Calculated properties

compound & symmetry & case & theory & remark & result \\
\hline
trigonal RbCdBiBr$_{6}$ & P312 & - & DFT (LDA) & doubtful: it relaxed to a cell whose proportions differ from the given one's by over 8% & conduction-band effective mass 0.74 mₑ \\
cubic ordered Mg$_{0.75}$Cd$_{0.25}$S & P$\bar{4}$3m & - & DFT-PBEsol & - & lowest photon energy hν with α ≥ 10 μm⁻¹ 3.738 eV; R at 589 nm 16.76 %; n(589 nm) 2.387; imaginary part of the refractive index at 589 nm 0.000; n(193 nm) 2.158; imaginary part of the refractive index at 193 nm 1.656 \\
tetragonal ordered CuS$_{0.75}$Se$_{0.25}$ & P$\bar{4}$m2 & - & DFT-PBEsol & - & wavenumber of the lowest-lying optical phonon at the Brillouin zone centre (negative if imaginary) 65.63 cm⁻¹ \\
tetragonal PdIn$_{2}$Br$_{4}$Cl$_{2}$ & I4/mmm & - & DFT (r2SCAN) & - & ΔE$_{f}$ -0.71 eV/atom \\
Ta2CoCu & I4/mmm & - & r²SCAN+rVV10 & - & volume 14.3 Å³/atom \\
orthorhombic YLu$_{2}$TaO$_{7}$ & Cmcm & under biaxial strain of +2.25% in the (001) plane & PBE0 & - & theoretical band gap 5.74 eV \\
tetragonal FeAlSn & I4mm & - & MS1 & - & ΔE$_{f}$ -0.02 eV/atom \\
TlYbBr3 & Pm-3m & - & DFT (r2SCAN) & doubtful: two programs disagree under PBEsol & volume 34.6 Å³/atom \\